First-principles data

r²SCAN+rVV10 predicts that the GaGeI (010) surface [Cmcm, #63] has a valence band maximum below the vacuum level of 4.4 eV.
r²SCAN predicts that the IrZnF6 (01-12) surface [R-3, #148] has a valence band maximum below the vacuum level of 7.6 eV.
r²SCAN predicts that the (0001) surface of ScHfSbO6 [P312] has a valence band maximum below the vacuum level of 8.5 eV.
r²SCAN gives the Pt3Ta2Se8 (110) surface [Pbam, #55] a valence band maximum below the vacuum level of 5.2 eV.
r²SCAN+rVV10 gives the lithium hydroxide (001) surface [P4/nmm, #129] a valence band maximum below the vacuum level of 5.2 eV.
r²SCAN+rVV10 gives the Cd2SiS4 (101) surface [I-42m, #121] a valence band maximum below the vacuum level of 6.6 eV.
r²SCAN+rVV10 predicts that the (010) surface of SiSe [Cmc21] has a valence band maximum below the vacuum level of 5.0 eV.
r²SCAN+rVV10 gives the ZnDyCsTe3 (010) surface [Cmcm, #63] (remark: 4f levels left out) a valence band maximum below the vacuum level of 2.9 eV.